Calculated properties

crystal; symmetry; system; functional; remark; substitution energy [eV]
HfZr2N3; P-3m1, trigonal; point defect Ta_Zr, 1 out of 8; PET-OMat-S (machine-learned potential); -; 1.79
TaMoS2Se2; P3m1, trigonal; point defect Bi_Se (next to 3 Mo), 1 out of 8; LDA; doubtful: it includes the strain energy of another functional's geometry; 1.89